First-principles data

crystal & symmetry & system & method & workfunction [eV] \\
\hline
ScPd7Ga2 & I4/mmm & (100) surface, 8.0 Å film & vdW-DF & 4.3 \\
Pt5P2 & C2/c & (001) surface, 3.7 Å film & r²SCAN+SOC & 5.0 \\
MgLaPd$_{2}$Al(100) surface & P4/nmm, No. 129 & 12.8 Å film & HISS & 3.5 \\
Hf$_{6}$MoAl(100) surface & I4/mmm, No. 139 & 11.3 Å film & PBEsol & 4.2 \\